## Cu3 Li2 Na3 O12 Ti4 (C2/m)
r2SCAN+U results
B0: 114 GPa

## PtGa5 (I4/mcm)
r²SCAN results
E_form: -0.3 eV per atom